Computed values

At the DFT-r2SCAN level, grain boundary diffusion of W along the Σ5 (210)[001] symmetric tilt grain boundary in fcc Rh (remark: this method missed its lab check) shows a ΔE for moving the solute from its most stable bulk Rh site to the segregation site (negative = downhill) of -0.06 eV.